First-principles data

Conduction-band electrons in CaO$_{4}$Sr$_{3}$ [Cmmm, #65] was studied in HSE06 + SOC, where its highest power factor over relaxation time (300 K) equals 9.9 ×10¹⁰ W/(m K² s), its highest power factor over relaxation time (600 K) equals 29 ×10¹⁰ W/(m K² s) and its highest power factor over relaxation time (900 K) equals 54 ×10¹⁰ W/(m K² s).